Calculations on LaY3Pt4Bi4 [Cm] (-1.2% biaxial strain in the (001) plane) with PET-OMAD-S (machine-learned potential) yield a total energy per atom referenced to zero strain of 3.574 meV per atom and a half-trace of the in-plane stress tensor (compression negative) of -1.926 GPa.